Computed values

adsorbate-free Si(001)-(2x1), band of the wag of SiH2 bonded to C and Ge (mixed with the rock of CH3 bonded to Si; one mode per cell) at the reacting site after the step SiH3CH3(g) → SiH2CH3* + H* (at neighbouring atoms of two dimers in one row (bare Ge and bare Ge)), supercell cross-section 2.4 nm² by DFT (PBEsol) (remark: not checked against measurements; the product may have lower forms; rough, from few k-points) → IR band intensity per simulation cell (sum over both field directions parallel to the surface) 12 km/mol
amorphous Si<sub>3</sub>N<sub>4</sub> slab bearing 4.3 NH<sub>2</sub> and 4.3 NH per square nanometer of surface, band of the antisymmetric N-H stretch of NH2 bonded to Si (the higher in wavenumber of 2 such; one mode per cell), supercell cross-section 1.2 nm² by DFT (PBEsol) (remark: not checked against measurements; one small patch, and a learned potential made the glass) → IR band intensity per simulation cell (electric field along the surface normal) 4.0 km/mol
α-cristobalite SiO<sub>2</sub>(101) surface with 4.9 single silanol groups per nm², band of the symmetric Si-H stretch of SiH2 bonded to I and O (one mode per cell) at the reacting site after the step O-H* + SiH2I2 → O-SiH2I* + HI, supercell cross-section 1.6 nm² by DFT (PBEsol) (remark: not checked against measurements; the product may have lower forms; rough, from few k-points) → IR band intensity per simulation cell (sum over both field directions parallel to the surface) 50 km/mol
HfO<sub>2</sub>(001) (monoclinic, hydroxylated, 7.6 bridging OH/nm²), band of the antisymmetric Hf-O stretch of O bonded to three Hf (mixed with the bend of OH bonded to three Hf; skeletal bend at Hf bonded to six O; the highest in wavenumber of 3 such; one mode per cell) at the reacting site after the step O-H* + HfCl4 → O-HfCl3* + HCl, supercell cross-section 1.1 nm² by DFT (PBEsol) (remark: not checked against measurements; the product may have lower forms; rough, from few k-points) → IR band intensity per simulation cell (sum over both field directions parallel to the surface) 28 km/mol
AlN(10-10) fully covered with Al–NH<sub>2</sub> and N–H groups (one adsorbate per top-layer Al or N), band of the bend of NH bonded to three Al (the lower in wavenumber of 2 such; 2 modes per cell) at the reacting site before the step N-H* + SiMe3(NMe2) → N-SiMe3* + HNMe2, supercell cross-section 0.9 nm² by r2SCAN+rVV10 (remark: not checked against measurements) → IR band intensity per simulation cell (electric field along the surface normal) 0.4 km/mol
otherwise H-covered 4H-SiC(000-1) with bilayer steps, band of the C-H stretch of CH bonded to three Si (one mode per cell) at the reacting site after the step SiH4(g) → SiH3* + H* (at an atom of a step's edge and the lower terrace's nearest (bare Si and bare C); with very narrow terraces), supercell cross-section 2.6 nm² by rev-vdW-DF2 (remark: not checked against measurements; the product may have lower forms) → IR band intensity per simulation cell (electric field along the surface normal) 0.0 km/mol
clean AlAs(110), band of the skeletal bend at C bonded to As and three C (mixed with the rock of CH3 bonded to C; the 3rd highest in wavenumber of 3 such; 2 modes per cell) at the reacting site after the step AsH2C(CH3)3(g) → AsHC(CH3)3* + H* (at two bonded surface atoms (bare Al and bare As)), supercell cross-section 1.4 nm² by r2SCAN+rVV10 (remark: not checked against measurements; the product may have lower forms) → IR band intensity per simulation cell (electric field along the surface normal) 0.3 km/mol
OH-terminated α-Al<sub>2</sub>O<sub>3</sub>(0001) with 15.3 bridging OH nm⁻², band of the rock of CH3 bonded to N (mixed with the antisymmetric deformation of CH3 bonded to N; the highest in wavenumber of 3 such; one mode per cell) at the reacting site after the step O-H* + SiMe2(NMe2)2 → O-SiMe2(NMe2)* + HNMe2, supercell cross-section 1.4 nm² by r2SCAN+rVV10 (remark: not checked against measurements; the product may have lower forms) → IR band intensity per simulation cell (electric field along the surface normal) 4.7 km/mol
clean Si0.25Ge0.75(001)-2×1, band of the antisymmetric Si-H stretch of SiH3 bonded to Si (one mode per cell) at the reacting site after the step Si2H6(g) → Si2H5* + H* (at the two atoms of one dimer (bare Si and bare Si)), supercell cross-section 2.5 nm² by r2SCAN+rVV10 (remark: not checked against measurements; this method's intensities are noisy on Si and Ge, and weak ones by twofold or more; the product may have lower forms) → IR band intensity per simulation cell (electric field along the surface normal) 34 km/mol
Ge(110) slab with H atoms on the remaining surface sites, band of the symmetric Si-Cl stretch of Cl bonded to Si (one mode per cell) at the reacting site after the step SiH2Cl2(g) → SiHCl2* + H* (at two bonded surface atoms (bare Ge and bare Ge)), supercell cross-section 1.4 nm² by rev-vdW-DF2 (remark: not checked against measurements; the product may have lower forms) → IR band intensity per simulation cell (electric field along the surface normal) 36 km/mol
hydroxylated bixbyite-phase In<sub>2</sub>O<sub>3</sub>(111) with 3.4 × 10¹⁴ bridging OH per cm², band of the rock of CH3 bonded to Si (mixed with the antisymmetric Si-C stretch of CH3 bonded to Si; the 2nd highest in wavenumber of 3 such; 2 modes per cell) at the reacting site after the step O-H* + SiMe3(NMe2) → O-SiMe3* + HNMe2, supercell cross-section 1.8 nm² by r2SCAN+rVV10 (remark: not checked against measurements; noisy force constants; the product may have lower forms) → IR band intensity per simulation cell (electric field along the surface normal) 3.5 km/mol
hydroxylated wurtzite ZnO(0001), with 5.6 bridging OH per nm², band of the Zn-O stretch of O bonded to Mo and Zn (mixed with the skeletal bend at Mo bonded to Cl and four O; one mode per cell) at the reacting site after the step O-H* + MoO2Cl2 → O-MoO2Cl* + HCl, 1.1 nm² cell by r2SCAN+rVV10 (remark: not checked against measurements; the slab has an unscreened polarization field; the product may have lower forms) → IR band intensity per simulation cell (electric field along the surface normal) 14 km/mol